Computed values

We ran PET-OMat-S+D3(BJ) (machine-learned potential) on Na2ZnSiTe4 (I-4) and found that its formation energy per atom is -0.46 eV per atom. We ran r²SCAN on Ag2ZnSnS4 (P-42c) and found that its formation energy per atom is -0.49 eV per atom. When MgPb3Sn2Se6 (P3m1) is calculated with vdW-DF2, the formation energy per atom is -0.67 eV per atom. When RhPt8 (I4/mmm) is calculated with SCAN+rVV10 (remark: doubtful: it includes the strain energy of another functional's geometry), the formation energy per atom is 0.00 eV per atom. When Cd4Zn2S3Se3 (C2/m) is calculated with r²SCAN, the formation energy per atom is -0.63 eV per atom. When Ca2IrAlO6 (C2/m) is calculated with PBEsol (remark: doubtful), the formation energy per atom is -2.34 eV per atom. We ran PET-OMat-S (machine-learned potential) on PdFe6 (C2/m) and found that its formation energy per atom is 0.03 eV per atom. When YAgSi (P-62m) is calculated with SCAN (remark: doubtful: it includes the strain energy of another functional's geometry), the formation energy per atom is -0.67 eV per atom. We ran r²SCAN on Mg3Nb2Se8 (C2/m) and found that its formation energy per atom is -1.00 eV per atom. When Nb5Ir (C2/m) is calculated with PET-MAD-S 1.6 (machine-learned potential), the formation energy per atom is -0.23 eV per atom. We ran SevenNet-l3i5 (machine-learned potential) on Sc2In3YN6 (P3m1) and found that its formation energy per atom is -0.80 eV per atom. When Hf5Pd3 (P4/mmm) is calculated with PET-OMat-S (machine-learned potential), the formation energy per atom is -0.55 eV per atom. We ran LDA on Sc2ZrIn (P4/mmm) and found that its formation energy per atom is -0.30 eV per atom. When La6SbBi5 (C2/m) is calculated with vdW-DF (remark: doubtful: it includes the strain energy of another functional's geometry), the formation energy per atom is -1.09 eV per atom. When Rh2Mg3 (P-3m1) is calculated with HSE06, the formation energy per atom is -0.42 eV per atom. When Hf2MoSe3Te3 (P3m1) is calculated with TM (remark: doubtful: it includes the strain energy of another functional's geometry), the formation energy per atom is -0.79 eV per atom.